{"compound": "an O vacancy near the interface of amorphous Al2O3 on amorphous SiO2", "system": "1.2 Å into the amorphous Al2O3 from interface 1", "method": "HISS", "remark": "one site in one model; shallow levels aren't counted; a nearby site is lower; a lower state of another sort isn't counted; includes a wider rearrangement of the stack; a lower structure may be missing", "stable charge with the Fermi level at the VBM of amorphous Al2O3 [e]": 2, "stable charge with the Fermi level at the CBM of amorphous Al2O3 [e]": 0.00}
{"compound": "alpha-aluminum oxide", "space_group": "R3̄c", "system": "arsenic on the aluminum site, defects of charge +2 at 1×10²⁰ cm⁻³, no scattering by free electrons or holes, mean over crystal directions", "method": "r²SCAN + T-matrix and Boltzmann transport", "remark": "this method missed its lab check on dopants that give free carriers; the defect's scattering is probably a little low", "lattice thermal conductivity at 300 K (with only the defect's force-constant change) [W/(m K)]": 36.5}
{"compound": "a stack of MoSe2, WSe2 and WSe2 (bottom to top) in AbA BaB AcA stacking", "system": "sites lettered from the bottom, anions in capitals, strained to a common lattice", "method": "rev-vdW-DF2 with spin-orbit coupling", "remark": "not checked against measurements", "share of the conduction band minimum on layer 2 from the bottom [%]": 43, "share of the conduction band minimum on layer 3 from the bottom [%]": 11}
{"compound": "the aqueous cleavage of the Sn-O bond of Sn(OH)3-OZn(OH)(H2O)2 (a cluster model of an oxide of In, Ga, Zn or Sn, such as IGZO or ITO) by HCl", "system": "3 further explicit waters, etchant at 1 mol/L, its parts already together, an alternative to the lowest path found, a path on which the metal first binds the new group", "method": "ωB97M-V/SMD//B3LYP-D4", "remark": "this method missed its lab check; the metal has fewer neighbors than in many solids, so may react far more easily than its film; the metal may hold too few waters; ωB97M-V's barriers on metals are below measured ones; forms with a further bridge, which can be much lower, were left out", "Gibbs energy barrier at 25 °C (largest rise from the reactants or any minimum reached first) [kJ/mol]": 63.8}
{"compound": "clean Ru(0001)", "system": "reaction Hf(NO3)4 → HfN4O12* (with its ring open) at a full inhibitor layer of acetic acid (bound by AcOH → C2H3O2* + ½ H2; 7.6 per nm²), in-plane cell area 1.57 nm²", "method": "r²SCAN+rVV10", "remark": "not checked against measurements; an inhibitor lifts off the surface, over an unknown barrier; includes a rearrangement of the surface; the inhibitors move aside, over an unknown barrier", "transition-state energy (relative to the separated reactants) [eV]": -0.33}
{"compound": "8-formula-unit perovskite CaTiO₃ cell containing 1 Mg and 2 Ta in place of Ti atoms", "system": "lowest-energy configuration found, zero stress, space group P1, pseudocubic axes a ≤ b ≤ c, single-domain response at 0 K and constant strain", "method": "r²SCAN+rVV10 with PBEsol's Born charges and ε∞", "remark": "this method missed its lab check; the cell is polar, so this may be a frozen ferroelectric's response; r2SCAN+rVV10 overestimates undoped CaTiO3's permittivity", "mean static permittivity": 116, "static permittivity along a": 129, "static permittivity along b": 165, "static permittivity along c": 54.3}
{"compound": "bare wurtzite ZnO(10-10)", "system": "ordered monolayer of the thiol C10H5F17S (R-SH → RS* + H*, R = 1H,1H,2H,2H-perfluorodecyl, H* on a surface anion)", "method": "r²SCAN+rVV10 on rev-vdW-DF2 geometries", "remark": "this kind of calculation missed its lab check", "packing density with the lowest energy per molecule (out of 1.99, 2.39 and 2.98) [molecules/nm²]": 2.39}
{"compound": "3C-SiC", "space_group": "F-43m", "system": "Ta on C's site", "method": "r²SCAN with HSE06 band edges", "remark": "spin-orbit coupling matters here, and is left out; less sure for a partly filled d or f shell; an unsure finite-size correction; a charge may not be stable", "transition level above valence band (+3/+2) [eV]": 0.88, "transition level below conduction band (+3/+2) [eV]": 1.34}
{"compound": "gas-phase dissociative ionization e⁻ + Nb(NEt2) → Nb⁺ + NEt2 + 2 e⁻", "method": "B2GP-PLYP-D3(BJ)//ωB97X-D3(BJ)", "remark": "not checked against measurements; an atom's spin-orbit lowering may be too small", "thermochemical threshold energy at 0 K [eV]": 10.22}
{"compound": "Heusler CuAuZn₂", "system": "crystal structure from r2SCAN", "method": "r2SCAN meta-GGA", "remark": "the lattice has imaginary phonons at 295 K in one or more functionals", "product ρλ of resistivity and mean free path (constant mean free path) [×10⁻¹⁶ Ω m²]": 8.04}
{"compound": "O vacancy that has trapped two H in amorphous In–Ga–Zn oxide of composition In:Ga:Zn = 3:1:1", "system": "site-averaged value", "method": "DD-PBE0", "remark": "a learned potential made the glass; not checked against measurements", "reaction energy per H of filling the vacancy from H2 gas (negative if favourable) (charge 0 when empty and 0 when filled, Fermi level at the conduction band minimum) [eV]": 0.21, "reaction energy per H of filling the vacancy from H2 gas (negative if favourable) (charge +2 when empty and 0 when filled, Fermi level at the conduction band minimum) [eV]": 0.04}
{"compound": "alpha-quartz silicon dioxide", "system": "fluorine on the oxygen site, total magnetic moment 0 μB for q = +1 and 1 μB for q = 0", "method": "HSE06 hybrid DFT", "remark": "one charge is never the lowest (negative U); such energies were too low in their lab check", "vertical photoionization energy (electron release from charge 0) [eV]": 5.57, "vertical emission energy if radiative (hole capture at charge 0) [eV]": 2.25}
{"compound": "F-for-O substitution in amorphous In-Zn oxide with 1 In to every 3 Zn", "system": "O site, pre-defect bonds 1.92/2.15 Å to Zn and 2.17/2.43 Å to In, E_F = E_C, vs. ½F₂ and ½O₂", "method": "r2SCAN meta-GGA", "remark": "a learned potential made the glass; not checked against measurements; one site in one model", "formation energy (charge +1) [eV]": -1.44}
{"compound": "third intermediate in the aqueous cleavage of the Si-O bond of SiF2-O in the ring SiF2O(SiH2O)4 (a cluster model of SiO2) by acid hydrolysis with H3O⁺", "system": "3 further explicit waters, etchant at 1 mol/L, associative path; at this point: adduct", "method": "ωB97M-V/SMD//B3LYP-D4", "Si-O Wiberg bond order (bond to the leaving group)": 0.37, "intrinsic atomic orbital charge on the central Si [e]": 1.99, "intrinsic atomic orbital charge on the leaving O [e]": -0.83}
{"compound": "amorphous 5:1:3 indium-gallium-zinc oxide", "system": "O atom (bonded to 2 In and 2 Zn at 2.00 to 2.18 Å), defect-free, melt-quenched sample 1", "method": "r²SCAN with semicore states", "remark": "such values missed their lab check; a learned potential made the glass", "quadrupole coupling C_Q of ¹⁷O [MHz]": 1.02}
{"compound": "2-electron reduction of aqueous [Sb(OH)₆]⁻ to [Sb(OH)₄]⁻ with uptake of 2 H⁺ and loss of 2 H₂O", "method": "ωB97M-V/SMD//B3LYP-D4 with no outer waters", "remark": "this method missed its lab check; the method's mean absolute error on like measurements is 0.49 V", "standard reduction potential vs SHE [V]": 0.36}
{"compound": "a-In-Zn-O (In:Zn = 5:1) containing an O_i defect", "system": "at a site where it rests at charge 0 as a peroxide ion, with O bonded to Zn at 1.98 Å, Zn at 2.05 Å, In at 2.22 Å, and O bonded to Zn at 2.01 Å, In at 2.42 Å, In at 2.44 Å", "method": "HSE06 hybrid DFT", "remark": "a learned potential made the glass; not checked against measurements, and a related check on crystals missed; a single hole may be bound too weakly; one site in one model", "transition level below conduction band (0/-1) [eV]": -0.14, "transition level above valence band (0/-1) [eV]": 2.05}
{"compound": "hexagonal molybdenum phosphide", "system": "(0001)-oriented single crystal, current in the (0001) plane at 90° to [112̄0], completely diffuse boundary scattering at the surfaces", "method": "r²SCAN + a Boltzmann size-effect model", "remark": "not checked against measurements; its bulk resistivity comes from a calculation that missed its lab check", "square-wire resistivity at 295 K (5 nm wide) [μΩ cm]": 38.0, "square-wire resistivity at 295 K (10 nm wide) [μΩ cm]": 24.9, "square-wire resistivity at 295 K (20 nm wide) [μΩ cm]": 18.3}
{"compound": "rock salt Al0.67Sc0.33N with Ge on 12.5% of the cation sites and compensating vacancies on 4.17% of the cation sites", "system": "stress-free, one quasi-random Al24Sc16Ge6N48 cell", "method": "r²SCAN+rVV10", "effective coordination number of Al": 5.7, "mean bond length of Al [Å]": 2.059, "effective coordination number of Sc": 5.9, "mean bond length of Sc [Å]": 2.170, "effective coordination number of Ge": 5.6, "mean bond length of Ge [Å]": 2.038}
{"compound": "amorphous 5:1:6 indium-gallium-zinc oxide", "system": "Zn atom (bonded to 4 O; 3.92 Å from the defect) at an O vacancy (charge +2; the missing O was bonded to 4 In; nearest metals In at 1.8 Å, In at 2.2 Å, In at 2.2 Å, In at 2.8 Å and In at 3.6 Å)", "method": "HSE06 on r²SCAN geometries", "remark": "such values missed their lab check; a learned potential made the glass; includes a lasting rearrangement of the glass", "quadrupole coupling C_Q of ⁶⁷Zn [MHz]": -25.5}
{"compound": "rutile stannic oxide", "system": "aluminum on the tin site, charge +1, spin 1, about C1 symmetry, nucleus: Sn with 6 O at 2.02 to 2.24 Å, 2.24 Å from the atom with the most spin", "method": "HSE06 hybrid DFT", "net spin on the atom (in its Voronoi cell) [electrons]": -0.006, "net s spin on the atom (in its PAW sphere) [electrons]": -0.003, "net p spin on the atom (in its PAW sphere) [electrons]": -0.006, "net d spin on the atom (in its PAW sphere) [electrons]": -0.003, "net f spin on the atom (in its PAW sphere) [electrons]": 0.001}
{"compound": "Ti-doped tetragonal Hf₀.₅Zr₀.₅O₂ (P42/nmc) with 12.5% of the cation sites substituted", "system": "ε_xx = ε_yy = +2% referred to the polar phase's (001) plane, this phase's own lowest-energy orientation, one SQS realization, Hf₁₄Zr₁₄Ti₄O₆₄", "method": "DFT (PBEsol)", "remark": "the same calculation in r2SCAN+rVV10 missed its lab check; the tetragonal cell is distorted, and is tetragonal only on average", "mean static permittivity (at fixed strain)": 33.9, "static permittivity normal to the film (at fixed strain, with its fourfold axis in the film's plane)": 36.8, "lowest principal static permittivity (at fixed strain)": 19.7, "middle principal static permittivity (at fixed strain)": 36.5, "highest principal static permittivity (at fixed strain)": 45.5}
{"compound": "germanium", "space_group": "Fd3̄m", "system": "substitutional S on the Ge site at the (111) extrinsic stacking fault, charge q = 0, vs. the same site in the bulk crystal", "method": "r²SCAN (VASP)", "remark": "not checked against measurements; the reference site may not be converged; a lower structure may be missing", "site energy (1.2 Å from the fault's middle, in cubic stacking) [eV]": -0.157, "site energy (2.0 Å from the fault's middle, in hexagonal stacking) [eV]": -0.230, "site energy (4.5 Å from the fault's middle, in hexagonal stacking) [eV]": -0.225, "site energy (5.3 Å from the fault's middle, in cubic stacking) [eV]": -0.150, "site energy (8.6 Å from the fault's middle, in cubic stacking) [eV]": -0.043}
{"compound": "scandium trialuminide", "space_group": "Pm3̄m", "system": "nickel on the aluminum site", "method": "PBEsol on r²SCAN geometries", "remark": "not checked against measurements", "solution energy (against bulk Ni and bulk Al) [eV]": -0.25}
{"compound": "Si-Si cleavage reaction between F⁻(aq) and the Si(SiH₃)₂(OH)-SiH₃ cluster model of silicon", "system": "no further explicit waters, etchant at 1 mol/L, associative path", "method": "LC-ωPBE-D3(BJ)/SMD//B3LYP-D4", "remark": "this method missed its lab check; with so few waters the separated reactants lie too high, so the etchant seems too reactive", "Gibbs energy barrier at 25 °C (largest rise from the reactants or any minimum reached first) [kJ/mol]": 42.5, "log10 of the Eyring rate per bond in s⁻¹ (25 °C, 1 mol/L of etchant)": 5.3}
{"compound": "the intermediate in the aqueous cleavage of the Si-C bond of Si(OH)3-CH2SiH3 (a cluster model of SiC or SiCO) by acid hydrolysis with H3O⁺", "system": "6 further explicit waters, etchant at 1 mol/L, direct path with no adduct; at this point: with the bond whole", "method": "ωB97M-V/SMD//B3LYP-D4", "Si-C Wiberg bond order (bond to the leaving group)": 0.32, "intrinsic atomic orbital charge on the central Si [e]": 1.95, "intrinsic atomic orbital charge on the leaving C [e]": -1.01}
{"compound": "wurtzite aluminum nitride", "space_group": "P6₃mc", "system": "interstitial titanium", "method": "HSE06 hybrid DFT", "remark": "a lower state may be missing; this method missed its lab check on levels", "emission width at 300 K (electron capture at charge +3) [eV]": 0.67}
{"compound": "the reaction SiF4* → SiF3* + F* on Ni/Si-terminated NiSi(010) (axes b < a < c)", "method": "RPBE//rev-vdW-DF2", "remark": "not checked against measurements", "reaction energy (each species adsorbed separately) [eV]": -0.48}
{"compound": "MgO", "space_group": "Fm-3m", "system": "Ge on Mg's site, charge 0, atom: Mg with 6 O at 2.01 to 2.11 Å, 4.3 Å from the defect", "method": "PBEsol ΔSCF on r²SCAN geometries", "remark": "such values missed their lab check, which had only other elements; the frozen core may make Mg's shifts 10 to 20% too large", "core-level Mg 2p binding-energy shift (relative to the perfect crystal) [eV]": -0.22}
{"compound": "polar Pca2₁ HfO₂ containing Ba on 3.12% of cation sites together with compensating O-site vacancies on 1.56% of O sites", "system": "(111) epitaxial film, biaxial strain of -3%, alloy modelled by one Hf₃₁BaO₆₃ SQS, spatially uniform switching by oxygen transit through the metal planes, via Pbcm", "method": "HSE06 on r²SCAN+rVV10 geometries", "calculated band gap (at the transition state) [eV]": 5.2}
{"compound": "gas-phase reaction Ta(NEt)F3 → Ta(NEt)F2 + F", "method": "CCSD(T)//PBE0-D3(BJ)", "bond dissociation enthalpy at 298 K [kJ/mol]": 623.9}
{"compound": "zirconium mononitride", "space_group": "Fm3̄m", "system": "Ru impurity, chemical potentials bounded by the elemental phases or spontaneous vacancy formation, competing compounds not considered", "method": "r2SCAN meta-GGA", "remark": "not checked against measurements", "equilibrium activation energy of diffusion as an interstitial, from its most stable site (Zr-rich) [eV]": 5.07, "equilibrium activation energy of diffusion as an interstitial, from its most stable site (N-rich) [eV]": 6.48}